Simulation summary

Within transition-state theory on HSE06-D3(BJ)//r2SCAN+rVV10, tricarbonyl(cycloheptatriene)molybdenum adsorbed on a full inhibitor layer of acetic acid (bound by AcOH + OH* → C2H3O2* + H2O; 3.4 per nm²) on a-SiO2 slab with 4.1 surface OH per nm² (1.45 nm² cell) (remark: not checked against measurements; one patch of a glass that a learned potential made; the slab has a lower form; with estimated vibrations) is found to have a Arrhenius activation energy of molecular desorption (250 °C) of 0.66 eV, a log10 of the rate constant of molecular desorption in s⁻¹ (150 °C) of 10.0, a log10 of the rate constant of molecular desorption in s⁻¹ (250 °C) of 11.5 and a log10 of the rate constant of molecular desorption in s⁻¹ (350 °C) of 12.6.